First-principles data

We ran GGA-PBEsol on Ag_Mo (next to 4 Nb and 4 W) in Nb3W2Mo4 [P-3m1] (site fraction 1/16) and found that its substitution energy is 2.20 eV. When Y3Sn7 [Cmmm] is calculated with r2SCAN meta-GGA, the cell volume per atom is 26.1 Å3/atom. We ran BEEF-vdW on Sr_Ba in Ba2TiRuO6 [I4/mmm] (site fraction 1/6) (remark: doubtful: it includes the strain energy of another functional's geometry) and found that its substitution energy is -0.06 eV. We ran HISS on neutral Hf_Sb in Hf6VSb2 [P31m] (supercell of 27 atoms) and found that its density of states within about 0.4 eV of the Fermi energy is 0.593 states/eV per atom. We ran rMS-RPBEl on NaZr2VF11 [C2/m] and found that its maximum local spin moment is 2.676 μB. We ran HISS on CaC6 [P6_3/mmc] and found that its density of states within about 0.4 eV of the Fermi energy is 0.171 states/eV per atom. When Sn_Pd in CsCl-type PdAl (12.5% Sn substitution) is calculated with rev-vdW-DF2, the density of states within about 0.4 eV of the Fermi energy is 0.248 states/eV per atom. When the (100) surface of Ta5Co [C2/m] (9.6 Å film) is calculated with HSE06 hybrid DFT, the computed energy band gap is 0.00 eV. When Sn substituting for Cu in Au2CuAlTe4 [I-42m] (1 in 4) is calculated with r2SCAN meta-GGA, the lattice constant a is 6.098 angstrom, the c lattice constant is 12.66 angstrom, the ⟨d⟩ from the doped site to its 4 NNs is 2.833 angstrom and the relative change in volume per atom is 2.957 %. We ran r2SCAN meta-GGA on a (100) slab of Pt2PdNi6 [P4_2/mnm] (11.5 Å thick) and found that its surface energy σ is 2.28 J/m^2. When Mg substituting for Nb in NbRu2Al [Fm-3m] (1 in 8) is calculated with r2SCAN meta-GGA, the lattice constant a is 6.145 angstrom, the ⟨d⟩ from the doped site to its 8 NNs is 2.689 angstrom and the relative change in volume per atom is -0.436 %. We ran r2SCAN meta-GGA on neutral v_Pt in VPtGa [I4mm] (relative to the pure elements, supercell of 27 atoms) and found that its E_f is 1.96 eV. When a neutral B interstitial in LaCuPdSb2 [P4/nmm] (40-atom cell, from the pure elements) is calculated with vdW-DF3-opt2 (remark: doubtful: it includes the strain energy of another functional's geometry), the E_f is 2.26 eV. We ran r2SCAN+SOC on Sc_W in W2C [P-31m] (site fraction 1/18) and found that its density of states within about 0.4 eV of the Fermi energy is 0.471 states/eV per atom. We ran GGA-PBEsol on CoCu3 [P-6m2] and found that its polycrystalline longitudinal sound velocity is 5.354 km/s, its polycrystalline transverse sound velocity is 2.648 km/s and its elastic Debye temperature θ_D is 396.9 K. We ran GGA-PBEsol on a (100) slab of MgAg2SiTe4 [I-42m] (6.3 Å thick) (remark: doubtful: the cells may differ in a second way, such as a distortion that only some of them made, so their differences needn't come from the stated change) and found that its surface energy σ is 0.19 J/m^2. When Mg2Ga2Al3 [C2/m] is calculated with vdW-DF-cx (remark: doubtful: it includes the strain energy of another functional's geometry), the E_form is -0.06 eV atom⁻¹. When neutral V_S (site 1 of 2) in ordered GeS0.375Se0.625 [P1] (supercell of 32 atoms) is calculated with GW (G0W0@r2SCAN), the computed widest DOS gap near the Fermi level E_F is 0.910 eV and the computed energy of the lowest unoccupied state relative to the highest occupied state is 0.910 eV. When RbCaCl3 [P4/mbm] is calculated with GGA-PBEsol, the cell volume per atom is 29.2 Å3/atom. We ran r2SCAN meta-GGA on neutral P_As in Sr3Ca3As4P2 [P-62m] (relative to the pure elements, supercell of 36 atoms) and found that its E_f is 0.06 eV. When the (010) surface of PtAu4Ag [Cmc21] (22.1 Å film) is calculated with EAM (force field) (remark: doubtful: the cells may differ in a second way, such as a distortion that only some of them made, so their differences needn't come from the stated change), the surface energy σ is 1.18 J/m^2. When ordered KHfBr2.5Cl0.5 [Amm2] is calculated with GGA-PBEsol, the E_form is -1.40 eV atom⁻¹. We ran r2SCAN meta-GGA on Fe_Cu in ZrCuSiP [P4/nmm] (site fraction 1/8) and found that its lattice constant a is 3.584 angstrom, its c lattice constant is 9.459 angstrom, its ⟨d⟩ from the doped site to its 8 NNs is 2.467 angstrom and its relative change in volume per atom is -0.142 %. When neutral V_Al (next to 6 Al, 2 Mo, 2 Nb and 2 Ti) in TiNbMoAl5 [P4/mmm] (relative to the pure elements, supercell of 32 atoms) is calculated with HSE06 hybrid DFT (remark: doubtful: it includes the strain energy of another functional's geometry), the E_f is 2.20 eV. When K2O6ICl [Pm] is calculated with GGA-PBEsol, the bulk modulus B is 19 GPa. When a (010) slab of ordered Mg0.5Hg0.5S [Cm] (3.8 Å thick) is calculated with HSE06 hybrid DFT, the valence band maximum below the vacuum level is 6.54 eV. When neutral V_O (site 3 of 5) in AgBiW2O8 [C2/m] (supercell of 24 atoms) is calculated with CAM-B3LYP, the computed widest DOS gap near the Fermi level E_F is 4.638 eV and the computed energy of the lowest unoccupied state relative to the highest occupied state is 4.638 eV. We ran r2SCAN+D3(BJ)+SOC on Pt3Sn [P6_3/mmc] and found that its density of states within about 0.2 eV of the Fermi energy is 0.446 states/eV per atom. We ran PET-OMAD-S (machine-learned potential) on a (10-10) slab of BaMgAu2Zn2 [P-3m1] (15.6 Å thick) and found that its surface energy σ is 0.94 J/m^2. When the (100) surface of CeRh2Sn2 [P4/nmm] (4.4 Å film) is calculated with r2SCAN meta-GGA (remark: doubtful: it includes the strain energy of another functional's geometry), the surface energy σ is 0.93 J/m^2. When Se substituting for N in Hf5BN4 [I4/m] (1 in 12) is calculated with r2SCAN meta-GGA, the density of states within about 0.4 eV of the Fermi energy is 0.254 states/eV per atom. We ran AM05 on Ca2Pt7CuP3 [I-4m2] and found that its density of states within about 0.4 eV of the Fermi energy is 0.447 states/eV per atom.